{"compound": "a free-standing (001) film of 6 cation layers cut from polar orthorhombic (Pca21) HfO2", "system": "polar axis c, with 4 H2O taken up on each face per 26 Å² cell, faces named by its polarization as cut", "method": "one-shot HSE06 on r2SCAN+rVV10 orbitals and geometries", "remark": "the same calculation in r2SCAN+rVV10 missed its lab check; the film left that phase as it relaxed, and what it became depends on the search; rough, as the bare film leaves this phase", "binding energy per adsorbed H2O relative to the pristine film (negative for favorable binding) [eV]": -0.889}